With LDA on r²SCAN+rVV10 geometries, we obtain for a free film of θ (C2/m) Al2O3 (bare, from bulk and surface energies alone) (remark: the same calculation in r2SCAN+rVV10 missed its lab check) a thickness below which it is more stable than the α (corundum, R-3c) phase (at that phase's density) of 2.3 nm.